| Compound | Symmetry | Theory | Result |
|---|---|---|---|
| Li<sub>5</sub>NbO<sub>5</sub> | #12 | DFT-r2SCAN | hole mass (at 27° from the normal to the ab plane) 1.3 m_e; hole mass (along b) 1.4 m_e; hole mass (at 27° from a) 19 m_e |
| Ba<sub>2</sub>GdInSe<sub>5</sub> | #36 | r²SCAN+rVV10 | energy above hull 0.0 meV/atom; cohesive energy 4.69 eV/atom; density 5.81 g/cm³ |